First-principles data

excess W atom in non-crystalline HfO2, q = +2, average of the lowest-energy sites of the cells
functional: r²SCAN
remark: this method missed its lab check; a learned potential made the glass
shortest interatomic distance from W: 2.00 angstrom

an extra W atom in hydrogenated amorphous silicon carbide (SiC:H) with 42% H, charge +2, mean over cells' lowest sites
functional: r²SCAN
remark: this method missed its lab check; the glass is a bond-switching model
shortest interatomic distance from W: 1.75 angstrom